Computed values

Cu3Au-type Pt3Ti, W on the Ti site (W_{Ti}), 1/8 substitution | DFT-PBEsol | substitution energy: 3.4 eV